Simulation summary

[rev-vdW-DF2//r²SCAN+rVV10] bare TiN film surface, (100) orientation, reaction Sn(NMe2)4 → Sn(NMe2)3* + NMe2* (dissociative adsorption), surface cell area 1.16 nm² (remark: not checked against measurements): E(product) − E(separated reactants) = -3.16 eV, reaction energy ΔE, separated reactants → product, at the most favorable site found = -4.29 eV
[HISS + transition-state theory with a kT/h prefactor] an O vacancy near the interface of HfO2/SiO2 on Si0.75Ge0.25(001) strained to Si, 1.2 Å into the amorphous SiO2 from interface 1, the upper (001) face of Si0.75Ge0.25 against SiO2, total charge +1, reaction: among the atoms of Si-H-Si, a step that breaks Si-H and forms O-H (remark: one path at one site in one model; a more direct path may be much lower; not checked against measurements): base-10 logarithm of the zero-point-corrected forward rate in s⁻¹ at 125 °C = -26.2, base-10 logarithm of the zero-point-corrected forward rate in s⁻¹ at 400 °C = -10.0